MgRu<sub>3</sub>Os<sub>3</sub>Al<sub>2</sub>Si<sub>7</sub> in P-1, No. 2, element: Al / DFT-r2SCAN / mean screening shift of Al 2p3/2 0.53 eV